orthorhombic Ba7 Hf8 K1 N16 (No. 38) was studied in r²SCAN, where its V/N equals 17.9 Å3/atom.

Within vdW-DF-cx, trigonal K2 Sr7 Te8 (No. 164) is found to have a magnetic moment of 0.00 Bohr magnetons per atom.

Within r²SCAN, tetragonal Au4 Cu7 Ir1 Pt20 (No. 123) is found to have a shear modulus μ of 64 GPa and an elastic modulus of 175 GPa.

Within RPBE, the (110) surface of Mg4Ni4RuRh3In4 (P-43m) is found to have an E_ads(N) from RPBE of -0.70 eV, an E_ads(O) from RPBE of -0.41 eV and a RPBE adsorption energy of N relative to that of O of -0.29 eV.

tetragonal Li1 P1 Sr1 (No. 129) was studied in HSE, where its formation energy from the elements equals -1.09 eV per atom.

Within r²SCAN, tetragonal C2 Hf3 N3 Sc2 (No. 139) is found to have a K_0 of 239 GPa.

Within r²SCAN, NbMo3B4 (Cm) is found to have a K_0 of 309 GPa.

The (211) surface of Au2HfIn (Fm-3m) was studied in r²SCAN, where its surface formation energy equals 1.19 J/m2.

orthorhombic Al2 In1 P3 (No. 36) was studied in HSE, where its theoretical direct gap E_g^dir equals 2.76 eV and its theoretical band-gap energy (incl. SOC) equals 2.51 eV.

A neutral Bi vacancy in Ba8Bi4ScGa3O24 (I4/mmm) was studied in r²SCAN, where its change in total cell magnetization due to one vacancy equals 1 μB.

cubic O7 Sn1 V2 (No. 205) was studied in r²SCAN, where its minimum swap energy ΔE_swap over pairs of unlike atoms equals 2.51 eV.

the orthorhombic Al1 Te3 (130) surface (No. 72) was studied in r2SCAN+D4 (remark: perhaps lowered by a distortion), where its surface formation energy equals 0.15 J/m2.

Mg6NiFeO8 (I4/mmm) was studied in r2SCAN+U, where its maximum local moment m_max equals 3.37 μB, its saturation magnetization equals 0.16 T and its energy gain of the FM state over the most stable alternative spin configuration equals -113 meV per magnetic atom.

schuetteite (basic mercuric sulfate) (No. 144) was studied in r2SCAN+rVV10, where its magnetic moment equals 0.00 Bohr magnetons per atom.

Within r2SCAN+rVV10, rhombohedral Ca2 Cu4 La1 (No. 166) is found to have a magnetic moment of 0.00 Bohr magnetons per atom.

Within HSE, tetragonal ordered Mg₀.₂₅Cd₀.₅Zn₀.₂₅Te (No. 82) is found to have a theoretical E_g of 2.14 eV.

Within r²SCAN, ScRu2Al (Fm-3m) is found to have a V/N of 14.7 Å3/atom.

TiCoNi13Zn8GaAl6 (Amm2) was studied in r²SCAN, where its K_0 equals 160 GPa.

the hexagonal Au3 Cu2 K1 (101̄0) surface (No. 191) was studied in r2SCAN+rVV10, where its work function φ equals 3.30 eV.

the rhombohedral Au1 Rb3 Se2 (112̄0) surface (No. 167) was studied in r2SCAN+rVV10, where its valence band maximum below the vacuum level equals 2.93 eV.

Within GGA-PBEsol, the (110) surface of Ti9Pt7N2 (Pm-3m) is found to have a surface formation energy of 2.35 J/m2.

Within the study of adsorption in BEEF-vdW (on RPBE's structures), the hexagonal Sc1 Zn2 (112̄0) surface (No. 191) (slab: large) is found to have a σ_BEEF-vdW(ΔE_ads(Cl)) of 0.20 eV, a σ(E_ads) of OH from the BEEF-vdW ensemble of 0.26 eV and a BEEF-vdW error estimate for the adsorption energy of Cl relative to that of OH of 0.13 eV.

the hexagonal Li1 P1 Sn1 (101̄1) surface (No. 186) was studied in r2SCAN+rVV10 (remark: may be polar), where its surface formation energy equals 0.69 J/m2.

trigonal C3 S2 V4 (No. 164) (compare: mixture) was studied in RPBE, where its volume calculated with the RPBE functional equals 13.50 Å3/atom and its ΔE_f (RPBE) equals -0.540 eV per atom.

Within r²SCAN, orthorhombic Co5 Ge1 (No. 67) is found to have a shear modulus μ of 86 GPa and an elastic modulus of 223 GPa.

Within r²SCAN, cubic Cu1 Y4 Zn3 (No. 229) is found to have a K_0 of 67 GPa.

Within HSE, In2SnO5 (Cmcm) is found to have a theoretical E_g of 2.98 eV.

monoclinic Au3 Cu6 Si1 (No. 12) was studied in r²SCAN, where its magnetic moment equals 0.00 Bohr magnetons per atom.

Within r²SCAN, BaHg11 (I41/amd) (no spin) is found to have a theoretical E_g of 0.00 eV.

Within r²SCAN, orthorhombic O25 Ta21 (No. 65) is found to have an area-weighted mean surface energy from the Wulff construction of 0.69 J/m2, a proportion of the equilibrium particle surface occupied by the dominant facet type of 72 %, a Wulff shape flatness of 4.84, an elongation of the crystal's equilibrium form of 1.01, a Wulff shape sphericity Ψ of 0.62 and a nanoparticle formation energy (size 5 nm) of -2.169 eV per atom.

Within DD-r2SCANH with spin-orbit coupling, orthorhombic Ga₂S₃ (gallium(III) sulfide) (No. 44) is found to have an energy by which the lowest direct gap exceeds the band gap with the DD-r2SCANH functional of 0.01 eV.

tetragonal Rb1 Rh2 Sb2 (No. 139) was studied in r2SCAN+rVV10, where its magnetic moment equals 0.00 Bohr magnetons per atom.